Computed values

| crystal | space group | case | theory | remark | result | measured |
|---|---|---|---|---|---|---|
| MgY₂Rh | P4/mmm, #123 | neutral He interstitial defect (Heᵢ), 32-atom supercell, elemental reference states | DFT-PBEsol | - | energy of formation 1.6 eV | - |
| BaSrZnSeO₆ | F-43m, #216 | - | HSEsol | doubtful | hole conductivity effective mass (directional harmonic mean) 1.200 m0 | - |
| Fe2TlSnO6 | R3 | Si substituting for Sn, 1 in 4 | hybrid DFT (HSE06) | - | largest local magnetic moment (spin contribution) 4.096 μB | - |
| In2Ga3AlAs6 | P-4m2 | - | DFT (r2SCAN) | - | unit-cell parameter a 4.105 Å; unit-cell parameter c 17.52 Å | - |
| YPdAl₅ | P4/mmm, #123 | - | DFT (r2SCAN) | - | unit-cell parameter a 4.303 Å; unit-cell parameter c 6.883 Å | - |
| MoAs₂ (110) surface | C2/m, #12 | 6.1 Å thick | DFT-PBEsol | - | computed band gap 0.0 eV | bulk MoAs2 (C2/m): band gap 0 eV (a metal, no gap) |
| BaSnBi₂ | Cmcm, #63 | - | MACE-MPA-0 (machine-learned potential) | without LO-TO splitting | highest Γ-point phonon frequency 99 cm-1 | - |
| SrMgPdSi₂ | I-4m2, #119 | neutral Pd monovacancy (V_Pd), 25-atom simulation cell | r2SCAN+rVV10 | - | DOS within ~0.4 eV of EF 0.308 states/eV per atom | - |